DFT results

Crystal, Space group, System, Functional, Phonon frequency at 50% of cumulative κ_lat (grain size 100 nm) [cm⁻¹], Phonon frequency at 90% of cumulative κ_lat (grain size 100 nm) [cm⁻¹]
Al₂Se₂S, C2/m, at 300 K, r²SCAN+rVV10, 65, 135